DFT results

According to r²SCAN, an ordered substitutional alloy with Y occupying 1/2 of the Al sites in aluminum nitride (space group P63mc) (wurtzite-type, uncharged AlYN2 cell with P3m1 symmetry, Y ordered into full (0001) monolayers, shear plane (10-10), shear direction [-12-10], stress-free in all other components) has a shear stress (true) at 1.4% applied shear strain of 0.75 GPa, a shear stress (true) at 3.5% applied shear strain of 1.85 GPa, a shear stress (true) at 7% applied shear strain of 3.45 GPa, a shear stress (true) at 10.5% applied shear strain of 4.66 GPa, a shear stress (true) at 12.2% applied shear strain of 5.07 GPa and a shear stress (true) at 14% applied shear strain of 5.36 GPa.

At the RPBE level, Si (space group Fd-3m) (in shear on (111) along [1-10], other stresses relaxed) shows a shear stress (true) at 1.4% applied shear strain of 0.77 GPa, a shear stress (true) at 3.5% applied shear strain of 1.91 GPa, a shear stress (true) at 7% applied shear strain of 3.76 GPa, a shear stress (true) at 10.5% applied shear strain of 5.41 GPa, a shear stress (true) at 14% applied shear strain of 6.74 GPa and a shear stress (true) at 17.5% applied shear strain of 7.72 GPa.

According to r²SCAN, cubic silicon carbide (space group F-43m) (under (111)[11-2] shear, all other stress components relaxed) has a shear stress (true) at 21% applied shear strain of 23.8 GPa, a shear stress (true) at 24.5% applied shear strain of 26.1 GPa, a shear stress (true) at 28% applied shear strain of 28.0 GPa, a shear stress (true) at 31.5% applied shear strain of 29.7 GPa, a shear stress (true) at 35% applied shear strain of 31.1 GPa and a shear stress (true) at 38.5% applied shear strain of 32.2 GPa.